Computed values

delafossite LaCuO2, Cu-site Be, 6.25% Be by HSE06 hybrid DFT => calculated widest DOS gap near the Fermi level EF 3.745 eV, calculated HOMO-LUMO energy gap ΔEHL 0.000 eV